With DFT (PBEsol), we obtain for the band of the Hf-O stretch of OH bonded to Hf (mixed with the bend of OH bonded to Hf; one mode per cell) at the reacting site after the step Hf-O-H* + SiMe3(NMe2) → Hf-O-SiMe3* + HNMe2 (earlier: HfCl4 binds at O-H and loses Cl as HCl, then H2O replaces the grafted group's Cl with OH, releasing HCl (three times)) on (101) surface of α-cristobalite SiO2 with 4.9 Q³ silanols/nm² (simulation cell of 1.6 nm²) (remark: not checked against measurements; another conformer than in r2SCAN+rVV10; a dipole slope is far from the other methods'; the product may have lower forms) a surface-normal component of the infrared intensity per cell of 0.0 km/mol.